[HSE06] Zr4AuCu in Cmmm: volume = 20 Å³/atom
[DSH] Al2BP2As in I-4m2: calculated smallest direct gap = 1.705 eV
[r2SCAN] WFe2Ni in P4/mmm, tetragonal, under 5 GPa: lowest optical phonon at the zone centre (negative if imaginary) = 164.2 cm⁻¹
[r2SCAN] NbRu2Cu in Fm-3m: density of states within about 0.2 eV of the Fermi level = 1.147 states/eV per atom, mean Fermi velocity = 3.251 10⁵ m/s, Drude plasma energy (mean over directions) = 5.474 eV, resistivity times mean free path, ρλ (mean over directions) = 6.953 10⁻¹⁶ Ω m²
[r2SCAN+D3(BJ)] TiSn2Te6 in P-31m, trigonal: volume = 31 Å³/atom
[PBEsol] Mo2Zn in P-3m1, trigonal: lowest optical phonon at the zone centre (negative if imaginary) = 119.5 cm⁻¹, resistivity from phonons at 300 K (in the basal plane) = 10.90 μΩ cm, resistivity from phonons at 300 K (along c) = 14.53 μΩ cm, electron-phonon coupling constant λ = 0.292, electrons' mean free path at 300 K = 10.86 nm
[MACE-MPA-0 (machine-learned potential)] TaMoN2 in Pmm2 (remark: without LO-TO splitting): highest zone-center phonon frequency = 568 cm-1
[HSE06] Sn3Ge3Se2Te4 in Cm, monoclinic, under 3 GPa: calculated smallest direct gap = 0.410 eV
[TM] TaNbNi in Fmmm, orthorhombic (remark: doubtful: it includes the strain energy of another functional's geometry): formation energy = -0.2 eV/atom
[PET-OMat-S (machine-learned potential)] CdZn4Te5 in P3m1, trigonal: shear modulus (Hill average) = 18.92 GPa, Young's modulus (Hill average) = 49.17 GPa, elastic constant C11 = 66.44 GPa, elastic constant C12 = 31.62 GPa, elastic constant C13 = 22.25 GPa, elastic constant C33 = 82.83 GPa
[PBEsol] CaScCu2Ga2 in P-3m1, trigonal: density of states within about 0.2 eV of the Fermi level = 0.450 states/eV per atom, shear modulus (Hill average) = 47.12 GPa, Young's modulus (Hill average) = 116.0 GPa, elastic constant C11 = 183.5 GPa, elastic constant C12 = 54.77 GPa, elastic constant C13 = 25.68 GPa
[r2SCAN+D3(BJ)] LaInSi in Pmmm, orthorhombic: density of states within about 0.2 eV of the Fermi level = 0.347 states/eV per atom
[HSE06] half-Heusler ScPtSb in F-43m, cubic, (110) plane strained biaxially by -1%: calculated band gap = 0.9 eV
[r2SCAN-L] VRu2Si in Fm-3m, at 10 GPa (remark: not the ground state): density of states within about 0.2 eV of the Fermi level = 0.600 states/eV per atom, mean Fermi velocity = 2.033 10⁵ m/s, spin polarisation near the Fermi level = 93.87 %, largest spin moment on one atom = 0.949 μB
[r2SCAN+SOC] AuSn2Sb in C2/m, monoclinic: density of states within about 0.4 eV of the Fermi level = 0.421 states/eV per atom
[PET-MAD-S 1.6 (machine-learned potential)] VRh2Ga in P4/mmm: bulk modulus = 202 GPa
[HISS] KRbI2BrCl in P1, triclinic: mean electron effective mass = 0.88 m_e
[LDA] SnTe (tin monotelluride) in P3m1, trigonal: density of states within about 0.2 eV of the Fermi level = 0.223 states/eV per atom, mean Fermi velocity = 7.624 10⁵ m/s
[PBEsol] MgYScPd2 in I-4m2, tetragonal: bulk modulus = 87 GPa
[PBEsol] K5LiO2Po in P4/mmm, tetragonal (remark: without LO-TO splitting): highest zone-center phonon frequency = 778 cm-1
[r2SCAN] CaZnSi in C2/m, monoclinic: electron-phonon coupling constant λ = 0.398, electrons' mean free path at 300 K = 7.729 nm
[r2SCAN] BaCu2S2 in I41/amd, tetragonal: lowest optical phonon at the zone centre (negative if imaginary) = 31.49 cm⁻¹, mean electronic relative permittivity = 5.364, long-wavelength refractive index (mean over directions) = 2.316
[HSE06] BaAg2Sn2 in I4/mmm, -1.5% biaxial strain in the (100) plane: lowest optical phonon at the zone centre (negative if imaginary) = 18.42 cm⁻¹
[r2SCAN] Sr2LaNbO6 in I4/m, tetragonal: lowest optical phonon at the zone centre (negative if imaginary) = -127.5 cm⁻¹, mean electronic relative permittivity = 4.310, long-wavelength refractive index (mean over directions) = 2.076, birefringence (extraordinary less ordinary index) = 0.032